Compound & Space group & Case & Method & Remark & Result \\
\hline
hydroxylated wurtzite ZnO(0001), with 5.6 bridging OH per nm² & - & reaction O-InEt2* + H2O → O-InEt(OH)* + C2H6 (co-reactant's ligand exchange; following O-H* + InEt3 → O-InEt2* + C2H6; the grafted In is bonded to one O and one OH of the surface), 1.08 nm² cell & ωB97M-V//r2SCAN+rVV10 & r2SCAN+rVV10 missed its lab check on barriers; a higher saddle may lie on the way; the barrier may be largely the molecule's release from another site; the polar slab has an unscreened field; the saddle covers only a later part of the step; the saddle covers only part of the step & reverse barrier (from the adsorbed products) 1.68 eV \\
Mo atom dissolved interstitially in amorphous Ge₂As₃Se₅ & - & charge +1, Fermi level at mid-gap, mean over cells' lowest sites & r2SCAN+rVV10 on r2SCAN geometries & not checked against measurements; a learned potential made the glass; the guest binds to a flaw of the glass in some cells & solution energy (against bulk Mo) 0.68 eV; solution energy (against a free Mo atom) -5.31 eV \\
fluorinated (111) surface of cubic bixbyite Y₂O₃, 3.1 F atoms/nm² & - & reaction Y(OCH3)2* + F* + Si(CH3)3(OCH3)(g) → Y(OCH3)3* + SiF(CH3)3(g) at a top Y atom (originally bonded to 3 O and 3 F), 1.94 nm² cell & rev-vdW-DF2//r2SCAN+rVV10 & not checked against measurements & reaction energy of the ligand's uptake 0.03 eV \\
amorphous In-Ga oxide (In:Ga = 1:2) & - & O atom (neighbours Ga at 1.82 Å (which has 4 O), Ga at 1.94 Å (5 O), Ga at 1.96 Å (5 O); 2.17 Å from the defect) at an O vacancy (charge +2; the missing O was bonded to 2 In and 1 Ga; nearest metals Ga at 2.1 Å, In at 2.2 Å, In at 2.4 Å, Ga at 2.9 Å and Ga at 3.4 Å) & r²SCAN & such values missed their lab check; a learned potential made the glass & quadrupole coupling C_Q of ¹⁷O 5.05 MHz; field-gradient asymmetry η 0.73 \\
aqueous cleavage of the Si-O bond of Si(OH)3-OH by acetic acid & - & 3 further explicit waters, etchant at 1 mol/L, associative path & PBE0-D3(BJ)/SMD//B3LYP-D4 & this method missed its lab check; no saddle was found, so a constrained structure stands in for it & Gibbs energy of the first transition state relative to the separated reactants (Si-O forms, 25 °C) 62.8 kJ/mol \\
gas-phase reaction SnClF + HF → SnF₂ + HCl & - & - & r2SCAN-D4//ωB97X-D3(BJ) & the same calculation in ωB97M-V missed its lab check on activation energies; the saddle lies below the separated products & activation enthalpy at 298 K (from separated reactants, singlet path) -25.1 kJ/mol \\
AuAl₂ & Fm3̄m & Si in solid solution, rich limits set by the pure elements or spontaneous vacancies, ignoring other compounds & r²SCAN & this method missed its lab check & equilibrium activation energy of diffusion by Al vacancies, from its most stable site (Au-rich) 2.31 eV; equilibrium activation energy of diffusion by Al vacancies, from its most stable site (Al-rich) 4.04 eV \\
hydroxylated bixbyite In2O3(111), with 3.4 bridging OH per nm² & - & N atom (in C4H13N2OSn; bonded to 2 C and Sn; accepting an H bond from O) of the adsorbed product of the step O-Sn(NMe2)3* + H2O → O-Sn(NMe2)2(OH)* + HNMe2 (earlier: Sn(NMe2)4 binds at O-H and loses NMe2 as HNMe2), coverage 0.56 per nm² & HSE06 ΔSCF on r2SCAN+rVV10 geometries & not checked against measurements; the product may have lower forms & core-level N 1s binding-energy shift (relative to N bonded to 2 C and Sn in gaseous Sn(NMe2)4) -0.69 eV \\
the aqueous conversion of [Hf(C2H4NO2)(C2H5NO2)(OH)(H2O)3]²⁺ (pentagonal bipyramidal, singlet, ligand bound by 1 amine N and 2 carboxyl O, protonated at amine N) to [Hf(C2H5NO2)2(OH)2(H2O)2]²⁺ (pentagonal bipyramidal, singlet, ligand bound by 3 carboxyl O, protonated at amine N ×2) & - & balanced by liquid water; ligand, in any protonation state: glycinate & LC-ωPBE-D3(BJ)/SMD//B3LYP-D4 with no outer waters & not checked against measurements & standard Gibbs energy change at 25 °C 1.4 kJ/mol \\
a-In–Ga–Zn–O with cation ratio In:Ga:Zn = 2:1:1 & - & Zn atom (bonded to 4 O; to 5 O without the defect; 2.30 Å from the defect) at an O vacancy with one H 2.9 Å away (charge -1; as H on metal; the missing O was bonded to 2 In, 1 Ga and 1 Zn; the metals nearest to the vacant site are Ga at 1.6 Å, In at 1.9 Å, Zn at 2.3 Å, In at 2.3 Å and Zn at 3.0 Å) & r²SCAN & not checked against measurements; a learned potential made the glass; it may ionize in a larger cell; metals trap two of the electrons, and in HSE06 such forms are almost never as stable as charge +1; without the cell's charged background, about 0.2 eV higher per unit of positive charge; with the core hole its sign may differ & initial-state Zn 1s binding-energy shift (relative to its element's mean in the defect-free film) 0.08 eV; initial-state Zn 1s binding-energy shift (relative to the same atom without the defect) 0.16 eV \\
Al diffusion along the coincidence interface of Cu(001) with TiN(001) & - & matched at 13:9 surface cells, rotated by 33.7°, TiN strained by 1.5% and 1.5% & r²SCAN & this method missed its lab check; an idealized interface & segregation energy from its most stable site in bulk Cu (negative if bound) -0.21 eV \\
Al₄Sb₃As & P4̄3m & Ni substitutional on Al (Ni_Al), an ordered alloy & r2SCAN+rVV10 & - & distance from the Ni atom to its nearest neighbour, As (charge -1) 2.37 Å; displacement of the Ni atom from the lattice site (charge -1) 0.15 Å \\
Ge atom dissolved interstitially in amorphous Si₄O₅N₂ & - & charge +1, Fermi level at mid-gap, mean over cells' lowest sites & r²SCAN & not checked against measurements; a learned potential made the glass; charge or spin leaves the guest in some cells & solution energy (against bulk Ge) 1.99 eV; solution energy (against a free Ge atom) -1.88 eV \\
α-cristobalite SiO2(101) with 4.9 single silanols per nm² & - & reaction O-InMe2* + H → O-InMe* + CH4 (ligand's removal by a hydrogen atom; following O-H* + InMe3 → O-InMe2* + CH4; the grafted In is bonded to one O and one OH of the surface), 1.63 nm² cell & HSE06-D3(BJ)//r2SCAN+rVV10 & not checked against measurements & reaction energy (from the separated reactants to the separated products) -1.78 eV; reaction energy (from the separated reactants to the adsorbed products, before desorption) -1.96 eV; desorption energy of the gaseous product 0.18 eV \\
Sb_2O≡Ga• centre near the interface of Al₂O₃ on Ga-terminated GaSb(001) & - & 0.2 Å into the GaSb from interface 1, the upper cation-terminated (001) face of GaSb against Al2O3, total charge 0, reaction: Ga• + H2O → Ga-OH + H & HISS & one path at one site in one model; the released atom ends up bonded, not free; more than one step, with one saddle converged; not checked against measurements & energy of the transition state relative to the neutral dangling bond alone and H2O in the gas 0.75 eV \\
zinc-blende GaAs & F-43m & Cr on Ga's site, neutral, 3 unpaired electrons, 1e20 defects/cm³ & HSE06 (partly with r2SCAN force constants) + T-matrix and Boltzmann transport & the same calculation in r2SCAN missed its lab check; leaves out scattering by the defect's spin or reorientation; rough, as its electronic state depends on the k-points; rough, as an atom is too loosely held to be harmonic & lattice thermal conductivity at 200 K 20.7 W/(m K); lattice thermal conductivity at 400 K 13.8 W/(m K); lattice thermal conductivity at 600 K 10.2 W/(m K) \\
H₂O₂ cleavage of the In-N bond in InF₂(H₂O)-NHIn(OH)₂(H₂O), a cluster model of InN, in aqueous solution, with the O-O bond of H₂O₂ left intact & - & 3 further explicit waters, etchant at 1 mol/L, an alternative to the lowest path found, a path on which the metal first binds the new group & PBE0-D3(BJ)/SMD//B3LYP-D4 & this method missed its lab check; the metal has fewer neighbors than in many solids, so may react far more easily than its film; the metal may hold too few waters; ωB97M-V's barriers on metals are below measured ones; forms with a further bridge, which can be much lower, were left out & Gibbs energy barrier at 25 °C (largest rise from the reactants or any minimum reached first) 66.6 kJ/mol \\
one extra Tl atom in 7% F fluorosilicate glass (SiOF) & - & Fermi level at mid-gap & r²SCAN & not checked against measurements; the glass is a bond-switching model & most stable charge state 1 e \\
Ir & Fm3̄m & randomly distributed substitutional Br on Ir sites, 2.9 per 100 lattice sites & r2SCAN on PBEsol geometries & - & density of states at the Fermi level 0.87 states/(eV atom) \\
a-In–Ga–Zn–O with cation ratio In:Ga:Zn = 3:1:1 & - & In atom (with a share of the trapped electrons; neighbours O at 2.12, 2.16 and 2.25 Å; nearest metal Zn at 2.80 Å; 1.58 Å from the defect) at an O vacancy with one H 2.2 Å away (charge -1; as H on metal; the missing O was bonded to 2 In and 1 Zn; the metals nearest to the vacant site are In at 1.6 Å, Zn at 1.7 Å, In at 2.4 Å, Ga at 3.3 Å and In at 3.5 Å) & LAK ΔSCF on r2SCAN geometries & not checked against measurements; a learned potential made the glass; it may ionize in a larger cell; metals trap two of the electrons, and in HSE06 such forms are almost never as stable as charge +1; without the cell's charged background, about 0.2 eV higher per unit of positive charge & core-level In 3d binding-energy shift (relative to its element's mean in the defect-free film) -0.44 eV \\
tetragonal (P42/nmc) HfO2 with Y on 6.25% of the cation sites and W on 3.12% of the cation sites & - & stress-free, one quasi-random Hf29Y2WO64 cell & r2SCAN+rVV10 & not checked against measurements; the tetragonal cell is distorted, and is tetragonal only on average & Hill bulk modulus 165 GPa; Hill shear modulus 54 GPa \\
Cu diffusion along the coherent interface of Al(111) with Ti-terminated TiN(111) & - & matched at 1:1 surface cells, rotated by 0°, TiN strained by -5.6% and -5.6% & r²SCAN & this method missed its lab check; an idealized interface & segregation energy from its most stable site in bulk Al (negative if bound) 0.04 eV \\
V_O + 2H defect close to the β-Ga₂O₃(2̄01)/amorphous SiO₂ interface & - & 1.0 Å into the β-Ga2O3 from interface 1 & HISS & one site in one model; a metastable level in HSE06; the passivant doesn't stay bonded at the defect; the defect moves or rebonds away from this site; its depth differs with its charge; the same calculation in HSE06 missed its lab check & transition level above valence band of β-Ga2O3 (+3/+2) 2.20 eV \\
m-HfO₂(1̄11) fluorinated to 18.3 F per nm² & - & reaction Hf(OiPr)3* + F* → Hf vacancy + HfF(OiPr)3(g) at a top Hf atom (originally bonded to 6 F; already out on the surface, 6.3 Å from its lattice site), in a rebuilt form of the surface, 1.31 nm² cell & RPBE//r2SCAN+rVV10 & not checked against measurements; includes a rearrangement of the surface; the surface has many rebuilt forms, and lower ones may exist; the surface is metastable, as it has a lower form & desorption energy of the etch product -0.18 eV \\